We ran PBEsol on a (110)-oriented NaCl-type stannous selenide surface (8.4 Å thin film) and found that its mean NN distance is 2.773 Å, its film thickness t from the outermost nuclear positions is 6.237 Å and its smallest interatomic separation is 2.772 Å.

When a (11$\bar{2}$0)-oriented C1 Ge1 Pb2 surface (R3m, #160) (9.9 Å thin film) is calculated with PBEsol, the mean NN distance is 2.271 Å, the film thickness t from the outermost nuclear positions is 8.573 Å and the smallest interatomic separation is 1.886 Å.

We ran PBEsol on a sheet of BaSrF2I2 and found that its mean NN distance is 2.824 Å, its thickness excluding van der Waals radii is 6.061 Å, its lattice constant a is 6.113 Å, its b-axis length is 6.123 Å and its avg. distance from Sr to its 4 NNs is 2.473 Å.

When a (0001) slab of trigermanium tetranitride (approximately 8 Å thick, with As on the outermost N sites) is calculated with PBE, the mean NN distance is 1.847 Å, the thickness excluding van der Waals radii is 9.023 Å and the nearest-neighbour separation between a substitutional atom and the host film is 2.489 Å.

We ran PBEsol on a (110)-oriented Al1 Ga1 Sc1 Ta1 surface (Pmm2, #25) (4.7 Å thin film) and found that its mean NN distance is 2.731 Å, its film thickness t from the outermost nuclear positions is 2.687 Å and its smallest interatomic separation is 2.560 Å.

We ran PBE+D3(BJ) on a two-dimensional structure of Br3 Cl1 Cu1 Mg1 (Cm, #8) (1-layer slab) and found that its mean NN distance is 2.490 Å, its thickness excluding van der Waals radii is 3.052 Å, its lattice constant a is 3.600 Å and its b-axis length is 6.644 Å.

When a (11-20) film of CaMg2Bi2 (about 10 Å thick, with As for the outermost Bi) is calculated with PBE, the mean NN distance is 2.783 Å, the thickness excluding van der Waals radii is 6.861 Å and the nearest-neighbour separation between a substitutional atom and the host film is 2.631 Å.

We ran PBEsol on the (11-20) surface of CdInAlO4 (R3m) (5.0 Å film) and found that its mean NN distance is 1.942 Å, its film thickness t from the outermost nuclear positions is 3.867 Å and its smallest interatomic separation is 1.768 Å.